Calculated properties

| crystal | symmetry | system | theory | remark | result |
|---|---|---|---|---|---|
| MnHC2O3 | P21/c | at 300 K | DFT-r2SCAN | - | frequency below which heat is carried (50%) 53 cm-1; frequency below which heat is carried (90%) 151 cm-1 |
| SrPt4P6 | C2/c | - | DFT-r2SCAN | - | volume 17.4 Å³ per atom |
| strontium gallium tantalate (Sr₂GaTaO₆) | #12 | at 600 K | DFT-r2SCAN | - | frequency below which heat is carried in 100 nm grains (50%) 150 cm-1; frequency below which heat is carried in 100 nm grains (90%) 390 cm-1 |
| Cd₃Te₂Se | #9 | - | r2SCAN + spin-orbit coupling | The undoped crystal's own electrons and holes change the coefficient by 10 μV/K or more up to 10¹⁸ per cm³ at 900 K, and the second set's often at heavier doping and lower temperature too. Those values hang on the gap, and on giving electrons and holes the same relaxation time. r2SCAN usually makes a gap too narrow. HSE06 gives these bands a gap of 1.23 eV | undoped Seebeck coefficient (600 K) -552 μV/K; undoped Seebeck coefficient (900 K) -368 μV/K |